Calculated properties

With r²SCAN+rVV10, we obtain for Sr$_2$(NO$_3$)(OH)$_3$ (space group P$\bar{6}$2m) a magnetization M of 0.0 μB/atom.
Calculations on TaGe (space group P2$_1$3) with r2SCAN yield a magnetization M of 0.0 μB/atom.